{"compound": "cubic GaAs", "system": "Ga-site vacancy adjacent to H in an interstitial position (V_Ga–H_i), charge -2, C3v symmetry", "method": "HSE06 at r2SCAN's lattice", "length of the H–As bond at the defect center in a supercell of 64 lattice sites with single-k-point sampling [angstrom]": 1.512}